Simulation summary

When the band of the Si-O stretch of OH bonded to Si (mixed with the motion of the slab's own bonds; one mode per cell) at the reacting site after the step O-H* + InMe3 → O-InMe2* + CH4 on α-cristobalite SiO2(101) with 4.9 single silanols per nm² (1.6 nm² cell) is calculated with rev-vdW-DF2 (remark: not checked against measurements; the product may have lower forms), the IR intensity per cell with the field normal to the surface is 38 km/mol.

When SiH3SiH2SiH2* on Si-terminated CoSi2(111) is calculated with rev-vdW-DF2 (remark: a pose with a barely broken bond is lower; some starts fell apart, so it may be short-lived), the sum of net atomic Bader charges over the adsorbate is 0.00 e, the ΔΦ (after minus before adsorption) at one adsorbate per 1.12 nm² is 0.03 eV and the highest-frequency harmonic mode of the adsorbate is 2143 cm^-1.

When As on N's site next to a vacancy of Ga in wurtzite GaN (P63mc) (charge -2, spin 1/2, about Cs symmetry, nucleus: Ga with 3 N at 1.94 to 1.97 Å and 1 As at 2.37 Å, 2.37 Å from the atom with the most spin) is calculated with DD-PBE0 on HSE06 geometries, the ⁶⁹Ga quadrupolar coupling constant C_Q is -8.91 MHz and the Voronoi atomic spin population ρ is 0.045 electrons.

When Pca2₁ ZrO2 with 6.25% Sm on cation sites, compensated by vacancies on 1.56% of O sites (zero pressure, single Zr30Sm2O63 SQS realization, uniform (no nucleation or domain walls) switching via Pbcm with through-plane O displacement past the cations) is calculated with PBEsol (remark: not checked against measurements), the polarization switching barrier is 130.3 meV per formula unit, the energy difference between the reversed and initial states at fixed dopant positions is 3.3 meV per formula unit and the P_sp (half the switching charge along c) is 66.2 μC/cm².

When gallium-site potassium (K_Ga) in β-gallia (Wyckoff position 4i, 6-fold coordinated by O, average bond length 2.00 Å) is calculated with r2SCAN with HSE06 band edges (remark: a lower state may be missing; a further charge may be stable), the lowest value of q among the stable charge states is -2 e.

We ran rev-vdW-DF2//r2SCAN+rVV10 on the removal of one surface atom as YF3(g) on hydroxylated bixbyite Y2O3(111), with 3.1 bridging OH per nm², after adsorbing 3.1 HF per nm² (1.94 nm² cell) (remark: not checked against measurements; a rebuilt layer, which a real surface needn't reach; an upper bound) and found that its removal energy at the easiest site found, with any ligands taken from the surface is 6.53 eV.

We ran RPBE//r2SCAN+rVV10 on the etch step (*N)2SiF2 + HCl(g) → (*N)SiClF2 + *NH (HCl breaking the Si-N back bond; once the site has reacted with 1 HF) on a-Si3N4 (4.3 F nm⁻², 4.3 NH nm⁻²) (central Si with r(Si–F) = 1.58, 1.58 Å and r(Si–N) = 1.72, 1.74 Å before reaction, scissile bond 1.72 Å, A_cell = 1.16 nm²) (remark: not checked against measurements; one patch of a glass that a learned potential made; one site of one small amorphous model; the surface is metastable, as it has a lower form) and found that its reactant adsorption energy (negative if bound) is 0.03 eV and its net energy change from non-interacting reactants to product at the preferred site among those tested is -0.72 eV.

We ran a collision-limit estimate on r2SCAN-D4//PBE0-D3(BJ) with Lindemann falloff on the gas-phase reaction CH3CH(CH3)CH(CH3)CH3 → CH3CH(CH3)CHCH3 + CH3 (remark: not checked against measurements) and found that its log10 of the upper-bound rate coefficient in s⁻¹ (300 °C, 100 Pa N2 buffer gas) is -9.3.